Calculated properties

Calculations on CaGe3 (I4/mmm) with r2SCAN meta-GGA yield a one-dimensional rms displacement of Ca atoms at 298 K of 0.107 Å and a one-dimensional rms displacement of Ge atoms at 298 K of 0.109 Å. Calculations on BeZnSi2As4 (I-4) with r²SCAN+SOC yield an intrinsic S at T = 900 K (DOS scattering model) of 43 μV/K. With r²SCAN+rVV10 and r²SCAN, we obtain for SrAu2SiSe4 (I222) (remark: signs depend on the cell's orientation) a piezoelectric matrix element e14 (stress-charge form) of 0.40 C m⁻², a piezoelectric matrix element e25 (stress-charge form) of 0.13 C m⁻² and a piezoelectric matrix element e36 (stress-charge form) of 1.02 C m⁻². With r²SCAN+rVV10 and r²SCAN, we obtain for ZnIn2S4 (R3m) a wavenumber ν̃ of the most intense IR line of 238 cm⁻¹, an intensity of the strongest IR band of 339 km/mol, an IR intensity summed over all modes of 2333 km/mol and a highest polar longitudinal optical phonon frequency of 385 cm⁻¹. With r²SCAN and r²SCAN+rVV10, we obtain for SrCuPS4 (I-4) (remark: signs depend on the cell's orientation) an ionic contribution to the clamped EO tensor element r51 of 2.95 pm/V, an ionic contribution to the clamped EO tensor element r13 of 1.83 pm/V, an ionic contribution to the clamped EO tensor element r41 of 3.95 pm/V and an ionic contribution to the clamped EO tensor element r63 of 0.59 pm/V. With r2SCAN meta-GGA, we obtain for antifluorite Na2S (Fm-3m) a F_vib including zero-point energy at 50 K of 32 meV/atom, a F_vib including zero-point energy at 100 K of 30 meV/atom, a F_vib including zero-point energy at 200 K of 13 meV/atom, a F_vib including zero-point energy at 298 K of -14 meV/atom, a F_vib including zero-point energy at 600 K of -141 meV/atom and a F_vib including zero-point energy at 1000 K of -369 meV/atom. Calculations on Mg2SnSiAs4 (I-4) with HSE06+SOC yield an intrinsic conductivity normalised by the relaxation time τ at 900 K of 5.2e-05 ×10¹⁸ per Ω m s. Calculations on HgBeS2 (I-42d) with r2SCAN meta-GGA (remark: signs depend on the cell's orientation) yield a piezoelectric matrix element e14 (stress-charge form) of 0.36 C m⁻² and a piezoelectric matrix element e36 (stress-charge form) of 0.10 C m⁻².